DFT results

Task: estimate the ωB97M-V/C-PCM//B3LYP-D4 result for the aqueous cleavage of the Si-O bond of Si(OH)3-OPO(OH)2 (a cluster model of phosphosilicate glass) by HF with H3PO4 (3 further explicit waters, etchant at 1 mol/L, its parts already together, an alternative to the lowest path found, associative path) (remark: this method missed its lab check).
Answer: Gibbs energy barrier at 25 °C (largest rise from the reactants or any minimum reached first) 61.3 kJ/mol

Q: What does ωB97M-V/C-PCM//B3LYP-D4 give for the breaking of the Si-N bond in a cluster model of SiCN, Si(CH3)(OH)2-NHSiH3, on reaction with H2PO4⁻ in the aqueous phase (3 further explicit waters, etchant at 1 mol/L, associative path) (remark: this method missed its lab check; ωB97M-V's Si-N barriers are far below those from measured etch rates)?
A: The Gibbs energy barrier at 25 °C (largest rise from the reactants or any minimum reached first) is 70.8 kJ/mol and the log10 of the Eyring rate per bond in s⁻¹ (25 °C, 1 mol/L of etchant) is 0.4.

Task: estimate the LC-ωPBE-D3(BJ)/SMD//B3LYP-D4 result for the aqueous cleavage of the Zn-O bond of Zn(OH)(H2O)2-OZn(OH)(H2O)2 (a cluster model of an oxide of In, Ga, Zn or Sn, such as IGZO or ITO) by two HF (3 further explicit waters, etchant at 1 mol/L, its parts already together, an alternative to the lowest path found, a path on which the metal first binds the new group) (remark: this method missed its lab check; the metal has fewer neighbors than in many solids, so may react far more easily than its film; the metal may hold too few waters; ωB97M-V's barriers on metals are below measured ones; forms with a further bridge, which can be much lower, were left out).
Answer: Gibbs energy barrier at 25 °C (largest rise from the reactants or any minimum reached first) 33.4 kJ/mol

Task: estimate the ωB97M-V/C-PCM//B3LYP-D4 result for the aqueous cleavage of the Ga-O bond of Ga(OH)2(H2O)-OSi(OH)3 (a cluster model of a silicate of Ga) by H2O2 (keeping its O-O bond) (3 further explicit waters, etchant at 1 mol/L, a path on which the metal first binds the new group) (remark: this method missed its lab check; the metal has fewer neighbors than in many solids, so may react far more easily than its film; the metal may hold too few waters; ωB97M-V's barriers on metals are below measured ones; forms with a further bridge, which can be much lower, were left out).
Answer: Gibbs energy barrier at 25 °C (largest rise from the reactants or any minimum reached first) 40.4 kJ/mol and log10 of the Eyring rate per bond in s⁻¹ (25 °C, 1 mol/L of etchant) 5.7